PBE+U gives a sheet of NbO₂ a density of states N(E) averaged over approximately E_F ± 0.2 eV of 0.771 states/eV per atom.
r²SCAN gives PdAuBi₈ in C222 a density of states N(E) averaged over approximately E_F ± 0.2 eV of 0.556 states/eV per atom.
GGA-PBE gives SiSI₂ in C2/m (-3% uniaxial strain along [010]) a density of states N(E) averaged over approximately E_F ± 0.2 eV of 0.375 states/eV per atom.
r²SCAN gives AgTe₂Se in I4/mmm (-4.5% uniaxial strain along [001], other dimensions held) a density of states N(E) averaged over approximately E_F ± 0.2 eV of 0.473 states/eV per atom, an average v_F of 7.618 10⁵ m/s and a longitudinal stress in uniaxial tension (+) or compression (−) of -5.141 GPa.